Simulation summary

amorphous In-Zn mixed oxide with a molar In-to-Zn ratio of 5:1, O atom (of those within 4 Å) whose 1s level changes most at an O vacancy holding one H (charge +1)
functional: HSE06 on r²SCAN geometries
remark: such values missed their lab check; a learned potential made the glass
¹⁷O C_Q magnitude (mean of 6 sites): 3.66 MHz
minimum magnitude of the ¹⁷O quadrupolar coupling constant C_Q over 6 sites: 1.48 MHz
upper end of the range of ¹⁷O C_Q magnitudes across 6 sites: 6.07 MHz
1σ scatter of absolute ¹⁷O C_Q values over 6 sites: 1.92 MHz

amorphous In-Ga oxide (In:Ga = 1:5), hydroxyl's O at interstitial H (charge -1; with two electrons trapped on metals)
functional: r²SCAN
remark: such values missed their lab check; a learned potential made the glass; some sites include a lasting rearrangement of the glass; most sites are probably less stable than at charge +1
¹⁷O C_Q magnitude (mean of 8 sites): 5.75 MHz
minimum magnitude of the ¹⁷O quadrupolar coupling constant C_Q over 8 sites: 3.97 MHz
upper end of the range of ¹⁷O C_Q magnitudes across 8 sites: 6.84 MHz
1σ scatter of absolute ¹⁷O C_Q values over 8 sites: 0.97 MHz

amorphous In-Ga-Zn oxide (In:Ga:Zn = 5:1:3), O atom (of those within 4 Å) whose 1s level changes most at interstitial H (charge -1)
functional: LAK on r²SCAN geometries
remark: such values missed their lab check; a learned potential made the glass; some sites include a lasting rearrangement of the glass; most sites probably have a lower form
¹⁷O C_Q magnitude (mean of 16 sites): 3.05 MHz
minimum magnitude of the ¹⁷O quadrupolar coupling constant C_Q over 16 sites: 0.74 MHz
upper end of the range of ¹⁷O C_Q magnitudes across 16 sites: 5.37 MHz
1σ scatter of absolute ¹⁷O C_Q values over 16 sites: 1.58 MHz
mean abs(C_Q) of ¹⁷O bonded to 2 In and 2 Zn (3 sites): 1.95 MHz
size of the quadrupole coupling C_Q of ¹⁷O (mean over the 3 sites where it's bonded to 4 In): 2.22 MHz

amorphous In-Zn mixed oxide with a molar In-to-Zn ratio of 1:1, O atom (of those within 4 Å) whose 1s level changes most at an O vacancy holding one H (charge +1)
functional: LAK on r²SCAN geometries
remark: such values missed their lab check; a learned potential made the glass; some sites include a lasting rearrangement of the glass
¹⁷O C_Q magnitude (mean of 12 sites): 3.06 MHz
minimum magnitude of the ¹⁷O quadrupolar coupling constant C_Q over 12 sites: 1.74 MHz
upper end of the range of ¹⁷O C_Q magnitudes across 12 sites: 4.88 MHz
1σ scatter of absolute ¹⁷O C_Q values over 12 sites: 0.96 MHz
mean abs(C_Q) of ¹⁷O bonded to 2 In and 2 Zn (4 sites): 2.89 MHz
mean abs(C_Q) of ¹⁷O bonded to 3 In and 1 Zn (4 sites): 2.71 MHz

am-In2O3, O atom (of those within 4 Å) whose 1s level changes most at an O vacancy holding one H (charge +1)
functional: r²SCAN
remark: such values missed their lab check; a learned potential made the glass; some sites include a lasting rearrangement of the glass
¹⁷O C_Q magnitude (mean of 12 sites): 4.00 MHz
minimum magnitude of the ¹⁷O quadrupolar coupling constant C_Q over 12 sites: 1.59 MHz
upper end of the range of ¹⁷O C_Q magnitudes across 12 sites: 5.99 MHz
1σ scatter of absolute ¹⁷O C_Q values over 12 sites: 1.49 MHz
size of the quadrupole coupling C_Q of ¹⁷O (mean over the 7 sites where it's bonded to 3 In): 5.10 MHz
size of the quadrupole coupling C_Q of ¹⁷O (mean over the 5 sites where it's bonded to 4 In): 2.45 MHz

amorphous Ga-Zn mixed oxide with a molar Ga-to-Zn ratio of 1:2, O atom (of those within 4 Å) whose 1s level changes most at an O vacancy (charge +2)
functional: r²SCAN
remark: such values missed their lab check; a learned potential made the glass; most sites include a lasting rearrangement of the glass
¹⁷O C_Q magnitude (mean of 7 sites): 3.53 MHz
minimum magnitude of the ¹⁷O quadrupolar coupling constant C_Q over 7 sites: 2.40 MHz
upper end of the range of ¹⁷O C_Q magnitudes across 7 sites: 5.36 MHz
1σ scatter of absolute ¹⁷O C_Q values over 7 sites: 1.31 MHz

amorphous In-Ga oxide (In:Ga = 1:2), O atom (of those within 4 Å) whose 1s level changes most at an O vacancy (charge 0)
functional: HSE06 on r²SCAN geometries
remark: such values missed their lab check; a learned potential made the glass; some sites include a lasting rearrangement of the glass
¹⁷O C_Q magnitude (mean of 9 sites): 4.92 MHz
minimum magnitude of the ¹⁷O quadrupolar coupling constant C_Q over 9 sites: 2.83 MHz
upper end of the range of ¹⁷O C_Q magnitudes across 9 sites: 6.18 MHz
1σ scatter of absolute ¹⁷O C_Q values over 9 sites: 1.10 MHz
mean abs(C_Q) of ¹⁷O bonded to 2 In and 1 Ga (3 sites): 5.02 MHz
mean abs(C_Q) of ¹⁷O bonded to 1 In and 2 Ga (3 sites): 4.76 MHz

amorphous Ga-Zn mixed oxide with a molar Ga-to-Zn ratio of 5:1, hydroxyl's O at interstitial H (charge +1)
functional: LAK on r²SCAN geometries
remark: such values missed their lab check; a learned potential made the glass; some sites include a lasting rearrangement of the glass
¹⁷O C_Q magnitude (mean of 8 sites): 6.19 MHz
minimum magnitude of the ¹⁷O quadrupolar coupling constant C_Q over 8 sites: 4.05 MHz
upper end of the range of ¹⁷O C_Q magnitudes across 8 sites: 7.67 MHz
1σ scatter of absolute ¹⁷O C_Q values over 8 sites: 1.11 MHz

amorphous Ga-Zn mixed oxide with a molar Ga-to-Zn ratio of 1:1, O atom (of those within 4 Å) whose 1s level changes most at an O vacancy (charge 0)
functional: r²SCAN
remark: such values missed their lab check; a learned potential made the glass
¹⁷O C_Q magnitude (mean of 8 sites): 4.39 MHz
minimum magnitude of the ¹⁷O quadrupolar coupling constant C_Q over 8 sites: 2.66 MHz
upper end of the range of ¹⁷O C_Q magnitudes across 8 sites: 6.36 MHz
1σ scatter of absolute ¹⁷O C_Q values over 8 sites: 1.28 MHz

amorphous InGaZnO4 of low density (5.24 g/cm³), hydroxyl's O at interstitial H (charge +1)
functional: HSE06 on r²SCAN geometries
remark: such values missed their lab check; a learned potential made the glass; some sites aren't minima in HSE06; some sites include a lasting rearrangement of the glass
mean abs(C_Q) of ¹⁷O bonded to 2 In and 1 Zn (6 sites): 5.74 MHz
mean abs(C_Q) of ¹⁷O bonded to 1 In and 1 Ga (3 sites): 6.66 MHz
size of the quadrupole coupling C_Q of ¹⁷O (mean over the 3 sites where it's bonded to 1 In, 1 Ga and 1 Zn): 5.81 MHz
mean abs(C_Q) of ¹⁷O bonded to 1 In and 2 Zn (3 sites): 6.25 MHz

amorphous InGaZnO_x (In/Ga/Zn molar ratio 1/3/2), hydroxyl's O at an O vacancy holding two H (charge +2)
functional: HSE06 on r²SCAN geometries
remark: such values missed their lab check; a learned potential made the glass; some sites include a lasting rearrangement of the glass
¹⁷O C_Q magnitude (mean of 6 sites): 6.87 MHz
minimum magnitude of the ¹⁷O quadrupolar coupling constant C_Q over 6 sites: 6.01 MHz
upper end of the range of ¹⁷O C_Q magnitudes across 6 sites: 7.89 MHz
1σ scatter of absolute ¹⁷O C_Q values over 6 sites: 0.75 MHz

amorphous InGaZnO_x (In/Ga/Zn molar ratio 4/1/1), O atom (of those within 4 Å) whose 1s level changes most at an O vacancy (charge 0)
functional: LAK on r²SCAN geometries
remark: such values missed their lab check; a learned potential made the glass; some sites may ionize in a larger cell; some sites aren't minima in HSE06; some sites include a lasting rearrangement of the glass
¹⁷O C_Q magnitude (mean of 12 sites): 3.32 MHz
minimum magnitude of the ¹⁷O quadrupolar coupling constant C_Q over 12 sites: 0.99 MHz
upper end of the range of ¹⁷O C_Q magnitudes across 12 sites: 5.47 MHz
1σ scatter of absolute ¹⁷O C_Q values over 12 sites: 1.37 MHz